Calculated properties

Compound  Space group  Case  Functional  Remark  Formation energy [eV]
Ag<sub>3</sub>Zn<sub>4</sub>Al<sub>4</sub>  P-1, No. 2  neutral H in an interstitial position, 33-atom simulation cell, with respect to the elemental phases  r2SCAN  -  0.7
Pd<sub>3</sub>NiSi<sub>4</sub>  Pm, No. 6  neutral vacancy on the Si sublattice (site 3 of 4), 32-atom simulation cell, with respect to the elemental phases  r2SCAN  -  0.7
Pt<sub>5</sub>Cu  P4/mmm, No. 123  neutral C in an interstitial position, supercell size: 24 atoms, chemical potential limit: Pt-rich  HSE06  doubtful: it includes the strain energy of another functional's geometry  1.6
TaW<sub>4</sub>Mo  P-3m1, No. 164  neutral antisite Ta on the W sublattice (next to 3 Mo and 5 W), 36-atom simulation cell, with respect to the elemental phases  HSE06  doubtful: it includes the strain energy of another functional's geometry  -0.4
Pd5Si  Cmcm  neutral O interstitial, 36-atom cell, Pd-rich  PBEsol  -  0.9
In<sub>4</sub>Ga<sub>2</sub>PAs<sub>5</sub>  Pmm2, No. 25  neutral vacancy on the As sublattice (site 5 of 5), 24-atom simulation cell, with respect to the elemental phases  r2SCAN  doubtful: it includes the strain energy of another functional's geometry  2.7
SrRuAgP  P4/nmm, No. 129  neutral vacancy on the Ru sublattice, 32-atom simulation cell, with respect to the elemental phases  LAK  doubtful: it includes the strain energy of another functional's geometry  2.1
BiSbTe<sub>2</sub>Se  -  neutral antisite Se on the Sb sublattice (next to 1 Se and 5 Te) in a sheet, 20-atom simulation cell, with respect to the elemental phases  PET-MAD-S 1.6 (machine-learned potential)  -  0.9
Ba2CaPt7B2  C2/m  neutral Ca-on-Pt antisite (13-fold site), 36-atom cell, from the pure elements  PET-OMat-S (machine-learned potential)  -  1.7
SrP4  P21/c  neutral P vacancy (4-fold site), 30-atom cell, P-rich  r²SCAN+D3(BJ)-ATM  doubtful: it includes the strain energy of another functional's geometry  1.4
V<sub>2</sub>CrGaO<sub>6</sub>  R3, No. 146  neutral antisite vanadium on the Cr sublattice, 40-atom simulation cell, with respect to the elemental phases  HSE06  doubtful: it includes the strain energy of another functional's geometry  -1.1
ordered Sc<sub>0.4</sub>In<sub>0.2</sub>Al<sub>0.4</sub>N  Imm2, No. 44  neutral antisite Sc on the Al sublattice (site 1 of 2), 50-atom simulation cell, with respect to the elemental phases  HSE06  -  -1.5
Ga<sub>5</sub>AlN<sub>5</sub>As  Cm, No. 8  neutral vacancy on the Ga sublattice (site 1 of 5), 36-atom simulation cell, with respect to the elemental phases  PBEsol  -  0.9
In<sub>2</sub>Al<sub>3</sub>BAs<sub>6</sub>  Cm, No. 8  neutral antisite Al on the In sublattice (site 2 of 2), 36-atom simulation cell, with respect to the elemental phases  PBEsol  -  -0.6
TiMo<sub>3</sub>Se<sub>2</sub>Te<sub>6</sub>  P3m1, No. 156  neutral vacancy on the Te sublattice (site 3 of 6), 36-atom simulation cell, with respect to the elemental phases  LDA  doubtful: it includes the strain energy of another functional's geometry  2.9
HfCrRuAl  F-43m, No. 216  neutral vacancy on the Ru sublattice, 32-atom simulation cell, with respect to the elemental phases  LDA  doubtful: it includes the strain energy of another functional's geometry  3.5
Ca2Cu4Zn3Al  P-4m2  neutral Ca vacancy, 30-atom cell, from the pure elements  HSE06  doubtful: it includes the strain energy of another functional's geometry  2.8
Nb2Mn3Ge  R-3m  neutral Mn vacancy, 24-atom cell, from the pure elements  PET-OMat-S (machine-learned potential)  -  2.1
GaBPSb  P3m1, No. 156  neutral Ga self-interstitial, 36-atom simulation cell, with respect to the elemental phases  r²SCAN+rVV10  -  3.9
C15 PuRu<sub>2</sub>  -  neutral vacancy on the Pu sublattice, supercell size: 24 atoms, chemical potential limit: Ru-rich  MACE-MPA-0 (machine-learned potential)  -  2.6
V2IrC  P63/mmc  neutral V-on-Ir antisite, 32-atom cell, from the pure elements  PBEsol  -  0.7
CaNi<sub>4</sub>Al<sub>8</sub>  C2/m, No. 12  neutral H in an interstitial position, 26-atom simulation cell, with respect to the elemental phases  LDA  doubtful: it includes the strain energy of another functional's geometry  -0.1
ordered Mg<sub>0.25</sub>Cd<sub>0.5</sub>Zn<sub>0.25</sub>Se  Pm, No. 6  neutral vacancy on the Se sublattice (next to 1 Cd, 1 Mg and 2 Zn), 32-atom simulation cell, with respect to the elemental phases  BEEF-vdW  doubtful: it includes the strain energy of another functional's geometry  2.8
MnFe<sub>3</sub>Co<sub>3</sub>Pt  P4mm, No. 99  neutral antisite Fe on the Pt sublattice, 32-atom simulation cell, with respect to the elemental phases  MACE-MPA-0 (machine-learned potential)  not the ground state  1.0